{"compound": "alpha-quartz O2Si", "system": "complex of a substitutional Sn impurity at the Si site and H at an interstitial site, M_tot = 1 μ_B at q = 0, M_tot = 0 μ_B at q = -1", "method": "DD-r2SCAN", "remark": "it has rearranged away from the named sites", "mass-weighted displacement ΔQ between the charge states (0/-1) [amu^½ Å]": 8.42, "largest displacement of an atom between the charge states (0/-1) [Å]": 0.56}
{"compound": "solid Zn4(C4H10NO)4(Me)4 (C4H10NO has SMILES CCN([O-])CC)", "system": "molecular solid crystallizing in P21/c, primitive cell containing 4 formula units", "method": "rev-vdW-DF2", "density [g/cm³]": 1.536, "lattice constant along the unique axis [Å]": 17.209}